compound  case  functional  remark  result
a-InGaZnO4 (cooling rate 3 K/ps)  O atom (bonded to 3 Ga; 2.97 Å from the defect) at an O vacancy holding one H (charge +1; as H on metal; the missing O was bonded to 1 In and 2 Ga; nearest metals Ga at 1.5 Å, Ga at 2.0 Å, In at 2.5 Å, In at 3.2 Å and Ga at 3.6 Å)  LAK on r²SCAN geometries  such values missed their lab check; a learned potential made the glass; includes a lasting rearrangement of the glass  ¹⁷O NMR quadrupolar coupling parameter C_Q 5.77 MHz
amorphous oxide with a metal composition of In:Ga:Zn = 1:3:2  O atom (bonded to 1 In, 1 Ga and 2 Zn; 3.05 Å from the defect) at interstitial H (charge -1; as H on metal; nearest metals Zn at 1.9 Å, In at 1.9 Å, Ga at 2.6 Å, In at 2.8 Å and Zn at 2.8 Å)  r²SCAN  such values missed their lab check; a learned potential made the glass; usually not the lowest form at this charge; includes a lasting rearrangement of the glass  ¹⁷O NMR quadrupolar coupling parameter C_Q 2.34 MHz; electric field gradient asymmetry parameter 0.86
amorphous Ga2O3  O atom (bonded to 3 Ga; 2.77 Å from the defect) at an O vacancy (charge 0; the missing O was bonded to 3 Ga; nearest metals Ga at 1.4 Å, Ga at 1.6 Å, Ga at 2.1 Å, Ga at 3.0 Å and Ga at 3.4 Å)  r²SCAN  such values missed their lab check; a learned potential made the glass  ¹⁷O NMR quadrupolar coupling parameter C_Q 6.63 MHz; electric field gradient asymmetry parameter 0.48
amorphous indium zinc oxide with an atomic In:Zn ratio of 1:3  O atom (bonded to 1 In and 3 Zn; 2.91 Å from the defect) at an O vacancy holding one H (charge -1; as H on metal; the missing O was bonded to 3 In and 1 Zn; nearest metals In at 1.7 Å, Zn at 2.0 Å, Zn at 2.2 Å, Zn at 2.7 Å and Zn at 3.0 Å)  HSE06 on r²SCAN geometries  such values missed their lab check; a learned potential made the glass; it may ionize in a larger cell; metals trap two of the electrons, and in HSE06 such forms are almost never as stable as charge +1; the sign means little, as η is near 1  ¹⁷O NMR quadrupolar coupling parameter C_Q -2.52 MHz
amorphous oxide with a metal composition of In:Ga:Zn = 5:1:6  O atom (bonded to 1 In, 1 Ga and 1 Zn; 2.83 Å from the defect) at an O vacancy holding one H (charge +1; as H on metal; the missing O was bonded to 1 In, 1 Ga and 2 Zn; nearest metals Zn at 1.9 Å, In at 2.0 Å, Ga at 2.9 Å, Zn at 3.5 Å and Zn at 3.6 Å)  r²SCAN  such values missed their lab check; a learned potential made the glass; includes a lasting rearrangement of the glass  ¹⁷O NMR quadrupolar coupling parameter C_Q 3.34 MHz; electric field gradient asymmetry parameter 0.47
amorphous oxide with a metal composition of In:Ga:Zn = 10:1:1  O atom (of a hydroxyl; neighbours In at 2.15 Å (which has 5 O), In at 2.17 Å (6 O), In at 2.35 Å (5 O); H at 0.986 Å; 0.99 Å from the defect) at interstitial H (charge -1; as a hydroxyl; nearest metals In at 2.4 Å, In at 2.5 Å, In at 2.6 Å, In at 2.7 Å and In at 2.9 Å)  LAK on r²SCAN geometries  such values missed their lab check; a learned potential made the glass; the structure isn't a minimum in HSE06; it may ionize in a larger cell; metals trap two of the electrons, and in HSE06 such forms are almost never as stable as charge +1; includes a lasting rearrangement of the glass  ¹⁷O NMR quadrupolar coupling parameter C_Q -5.54 MHz; electric field gradient asymmetry parameter 0.25
amorphous In-Ga-Zn oxide (In:Ga:Zn = 3:1:1)  O atom (bonded to 2 In and 1 Ga; 1.94 Å from the defect) at interstitial H (charge -1; as a hydroxyl; nearest metals In at 2.7 Å, In at 2.7 Å, In at 2.9 Å, In at 3.0 Å and Ga at 3.0 Å)  r²SCAN  such values missed their lab check; a learned potential made the glass; metals trap two of the electrons, and in HSE06 such forms are almost never as stable as charge +1; the sign means little, as η is near 1  ¹⁷O NMR quadrupolar coupling parameter C_Q -2.97 MHz; electric field gradient asymmetry parameter 0.95
amorphous In-Ga-Zn oxide (In:Ga:Zn = 1:3:6)  O atom (bonded to 1 Ga and 3 Zn at 1.87 to 2.21 Å), defect-free, quenched sample 3  LAK on r²SCAN geometries  such values missed their lab check; a learned potential made the glass; the sign means little, as η is near 1  ¹⁷O NMR quadrupolar coupling parameter C_Q -3.05 MHz
amorphous oxide with a metal composition of In:Ga:Zn = 2:1:1  O atom (bonded to 1 In and 2 Ga; 3.81 Å from the defect) at an O vacancy holding two H (charge +2; as one H on metal and a hydroxyl; the missing O was bonded to 2 Ga and 1 Zn; nearest metals Ga at 1.8 Å, Ga at 1.9 Å, Zn at 2.1 Å, Ga at 2.5 Å and Ga at 3.7 Å)  r²SCAN  such values missed their lab check; a learned potential made the glass  ¹⁷O NMR quadrupolar coupling parameter C_Q 5.61 MHz; electric field gradient asymmetry parameter 0.43
amorphous indium gallium oxide with an atomic In:Ga ratio of 1:1  O atom (bonded to 3 In and 1 Ga; 2.88 Å from the defect) at an O vacancy holding one H (charge -1; as H on metal; the missing O was bonded to 3 In and 1 Ga; nearest metals Ga at 1.7 Å, In at 1.8 Å, In at 2.5 Å, Ga at 3.6 Å and Ga at 3.7 Å)  LAK on r²SCAN geometries  such values missed their lab check; a learned potential made the glass; metals trap two of the electrons, and in HSE06 such forms are almost never as stable as charge +1  ¹⁷O NMR quadrupolar coupling parameter C_Q 2.67 MHz
amorphous indium gallium oxide with an atomic In:Ga ratio of 3:1  O atom (bonded to 2 In and 1 Ga; 3.99 Å from the defect) at an O vacancy (charge +2; the missing O was bonded to 3 In; nearest metals In at 2.3 Å, In at 2.5 Å, In at 2.6 Å, In at 2.6 Å and Ga at 3.5 Å)  HSE06 on r²SCAN geometries  such values missed their lab check; a learned potential made the glass  ¹⁷O NMR quadrupolar coupling parameter C_Q 5.81 MHz
amorphous In-Ga-Zn oxide (In:Ga:Zn = 5:1:3)  O atom (bonded to 1 Ga and 2 Zn; 2.49 Å from the defect) at interstitial H (charge +1; as a hydroxyl; nearest metals Zn at 2.4 Å, In at 2.7 Å, Ga at 2.8 Å, In at 2.8 Å and Zn at 3.0 Å)  LAK on r²SCAN geometries  such values missed their lab check; a learned potential made the glass  ¹⁷O NMR quadrupolar coupling parameter C_Q 4.25 MHz
amorphous In-Ga-Zn oxide (In:Ga:Zn = 3:1:2)  O atom (bonded to 4 In at 2.10 to 2.30 Å), defect-free, quenched sample 2  r²SCAN with semicore states  such values missed their lab check; a learned potential made the glass  ¹⁷O NMR quadrupolar coupling parameter C_Q 1.54 MHz
amorphous indium zinc oxide with an atomic In:Zn ratio of 1:1  O atom (bonded to 3 In and 1 Zn; 3.02 Å from the defect) at interstitial H (charge -1; as a hydroxyl; nearest metals In at 2.6 Å, In at 2.7 Å, In at 2.7 Å, Zn at 2.9 Å and Zn at 3.1 Å)  r²SCAN  such values missed their lab check; a learned potential made the glass; metals trap two of the electrons, and in HSE06 such forms are almost never as stable as charge +1; includes a lasting rearrangement of the glass  ¹⁷O NMR quadrupolar coupling parameter C_Q -1.92 MHz; electric field gradient asymmetry parameter 0.55
amorphous oxide with a metal composition of In:Ga:Zn = 2:2:1  O atom (bonded to 1 In and 2 Ga; 3.45 Å from the defect) at interstitial H (charge +1; as a hydroxyl; nearest metals Ga at 2.3 Å, Ga at 2.3 Å, Zn at 2.4 Å, Zn at 2.5 Å and In at 2.6 Å)  HSE06 on r²SCAN geometries  such values missed their lab check; a learned potential made the glass; includes a lasting rearrangement of the glass  ¹⁷O NMR quadrupolar coupling parameter C_Q 5.95 MHz
amorphous indium zinc oxide with an atomic In:Zn ratio of 5:1  O atom (bonded to 3 In and 1 Zn; 2.66 Å from the defect) at an O vacancy holding two H (charge +2; as one H on metal and a hydroxyl; the missing O was bonded to 3 In; nearest metals In at 2.1 Å, In at 2.1 Å, In at 2.3 Å, In at 3.4 Å and In at 3.6 Å)  HSE06 on r²SCAN geometries  such values missed their lab check; a learned potential made the glass; includes a lasting rearrangement of the glass  ¹⁷O NMR quadrupolar coupling parameter C_Q 1.98 MHz
amorphous oxide with a metal composition of In:Ga:Zn = 2:3:1  O atom (bonded to 3 Ga; 3.95 Å from the defect) at interstitial H (charge -1; as a hydroxyl; nearest metals Zn at 2.4 Å, In at 2.5 Å, In at 2.5 Å, In at 2.6 Å and In at 2.9 Å)  r²SCAN  such values missed their lab check; a learned potential made the glass; metals trap two of the electrons, and in HSE06 such forms are almost never as stable as charge +1; includes a lasting rearrangement of the glass  ¹⁷O NMR quadrupolar coupling parameter C_Q 6.45 MHz; electric field gradient asymmetry parameter 0.19
amorphous gallium zinc oxide with an atomic Ga:Zn ratio of 5:1  O atom (bonded to 2 Ga and 1 Zn at 1.85 to 2.12 Å), non-defective cell, melt-quench realization 1  HSE06 on r²SCAN geometries  such values missed their lab check; a learned potential made the glass  ¹⁷O NMR quadrupolar coupling parameter C_Q 5.82 MHz
amorphous indium zinc oxide with an atomic In:Zn ratio of 1:5  O atom (bonded to 1 In and 4 Zn; 2.71 Å from the defect) at an O vacancy holding two H (charge 0; as two H on metals; the missing O was bonded to 3 In; nearest metals In at 2.0 Å, In at 2.3 Å, In at 2.8 Å, Zn at 3.5 Å and Zn at 3.6 Å)  LAK on r²SCAN geometries  such values missed their lab check; a learned potential made the glass  ¹⁷O NMR quadrupolar coupling parameter C_Q 1.48 MHz
amorphous indium gallium oxide with an atomic In:Ga ratio of 1:2  O atom (bonded to 4 Ga; 3.38 Å from the defect) at interstitial H (charge -1; as H on metal; nearest metals Ga at 1.5 Å, Ga at 2.2 Å, Ga at 2.8 Å, Ga at 3.1 Å and Ga at 3.7 Å)  LAK on r²SCAN geometries  such values missed their lab check; a learned potential made the glass; usually not the lowest form at this charge; includes a lasting rearrangement of the glass  ¹⁷O NMR quadrupolar coupling parameter C_Q 2.72 MHz
amorphous In-Ga-Zn oxide (In:Ga:Zn = 2:1:3)  O atom (bonded to 2 In and 1 Zn; to 3 In and 1 Zn without the defect; 2.92 Å from the defect) at an O vacancy holding one H (charge -1; as H on metal; the missing O was bonded to 2 In and 2 Zn; nearest metals Zn at 1.9 Å, In at 1.9 Å, Zn at 2.3 Å, In at 2.6 Å and Zn at 3.7 Å)  LAK on r²SCAN geometries  such values missed their lab check; a learned potential made the glass; it may ionize in a larger cell; metals trap two of the electrons, and in HSE06 such forms are almost never as stable as charge +1  ¹⁷O NMR quadrupolar coupling parameter C_Q -3.97 MHz
amorphous gallium zinc oxide with an atomic Ga:Zn ratio of 1:2  O atom (bonded to 1 Ga and 2 Zn at 1.81 to 1.92 Å), non-defective cell, melt-quench realization 2  r²SCAN  such values missed their lab check; a learned potential made the glass  ¹⁷O NMR quadrupolar coupling parameter C_Q 5.16 MHz; electric field gradient asymmetry parameter 0.17
amorphous In-Ga-Zn oxide (In:Ga:Zn = 2:1:2)  O atom (bonded to 2 In and 2 Zn; 2.80 Å from the defect) (the lower in coupling of 2 such) at an O vacancy (charge +2; the missing O was bonded to 1 Ga and 3 Zn; nearest metals Ga at 1.8 Å, Zn at 2.0 Å, Zn at 2.2 Å, Zn at 2.7 Å and In at 3.6 Å)  r²SCAN  such values missed their lab check; a learned potential made the glass  ¹⁷O NMR quadrupolar coupling parameter C_Q 1.40 MHz; electric field gradient asymmetry parameter 0.22
amorphous oxide with a metal composition of In:Ga:Zn = 4:2:3  O atom (bonded to 2 In and 1 Ga; 2.64 Å from the defect) at interstitial H (charge +1; as a hydroxyl; nearest metals Zn at 2.4 Å, Zn at 2.5 Å, Ga at 2.6 Å, In at 2.7 Å and In at 2.8 Å)  HSE06 on r²SCAN geometries  such values missed their lab check; a learned potential made the glass  ¹⁷O NMR quadrupolar coupling parameter C_Q 5.25 MHz
amorphous In-Ga-Zn oxide (In:Ga:Zn = 1:1:4)  O atom (bonded to 1 Ga and 2 Zn at 1.80 to 1.96 Å), defect-free, quenched sample 3  HSE06 on r²SCAN geometries  such values missed their lab check; a learned potential made the glass  ¹⁷O NMR quadrupolar coupling parameter C_Q 5.27 MHz
amorphous oxide with a metal composition of In:Ga:Zn = 1:4:1  O atom (bonded to 1 Ga and 3 Zn; 3.51 Å from the defect) at an O vacancy holding one H (charge -1; as H on metal; the missing O was bonded to 3 Ga; nearest metals Ga at 1.8 Å, Ga at 2.0 Å, Ga at 2.3 Å, In at 2.8 Å and Ga at 2.9 Å)  r²SCAN  such values missed their lab check; a learned potential made the glass; metals trap two of the electrons, and in HSE06 such forms are almost never as stable as charge +1; includes a lasting rearrangement of the glass  ¹⁷O NMR quadrupolar coupling parameter C_Q 3.49 MHz; electric field gradient asymmetry parameter 0.86
amorphous oxide with a metal composition of In:Ga:Zn = 1:1:2  O atom (bonded to 1 In, 1 Ga and 1 Zn at 1.82 to 2.04 Å), non-defective cell, melt-quench realization 5  HSE06 on r²SCAN geometries  such values missed their lab check; a learned potential made the glass  ¹⁷O NMR quadrupolar coupling parameter C_Q 5.57 MHz
amorphous gallium zinc oxide with an atomic Ga:Zn ratio of 1:1  O atom (bonded to 1 Ga and 2 Zn; 3.70 Å from the defect) at interstitial H (charge -1; as H on metal; nearest metals Zn at 1.7 Å, Zn at 1.8 Å, Ga at 2.5 Å, Zn at 3.1 Å and Ga at 3.3 Å)  HSE06 on r²SCAN geometries  such values missed their lab check; a learned potential made the glass; usually not the lowest form at this charge  ¹⁷O NMR quadrupolar coupling parameter C_Q 3.88 MHz
amorphous oxide with a metal composition of In:Ga:Zn = 1:2:1  O atom (bonded to 1 In and 2 Ga; 3.78 Å from the defect) at an O vacancy holding two H (charge +2; as one H on metal and a hydroxyl; the missing O was bonded to 2 In, 1 Ga and 1 Zn; nearest metals Zn at 2.0 Å, Ga at 2.1 Å, In at 2.5 Å, In at 2.9 Å and Ga at 3.2 Å)  r²SCAN  such values missed their lab check; a learned potential made the glass  ¹⁷O NMR quadrupolar coupling parameter C_Q 5.55 MHz; electric field gradient asymmetry parameter 0.08
amorphous-phase In2O3  O atom (bonded to 4 In; 3.08 Å from the defect) at an O vacancy holding two H (charge +2; as one H on metal and a hydroxyl; the missing O was bonded to 4 In; nearest metals In at 2.0 Å, In at 2.1 Å, In at 2.7 Å, In at 2.8 Å and In at 3.8 Å)  LAK on r²SCAN geometries  such values missed their lab check; a learned potential made the glass; the sign means little, as η is near 1  ¹⁷O NMR quadrupolar coupling parameter C_Q 2.74 MHz
amorphous In-Ga oxide (In:Ga = 1:5)  O atom (bonded to 1 In and 2 Ga; 3.95 Å from the defect) at an O vacancy holding two H (charge +2; as one H on metal and a hydroxyl; the missing O was bonded to 1 In and 3 Ga; nearest metals Ga at 1.9 Å, Ga at 2.2 Å, Ga at 2.3 Å, In at 2.5 Å and Ga at 3.6 Å)  r²SCAN  such values missed their lab check; a learned potential made the glass  ¹⁷O NMR quadrupolar coupling parameter C_Q 4.17 MHz; electric field gradient asymmetry parameter 0.51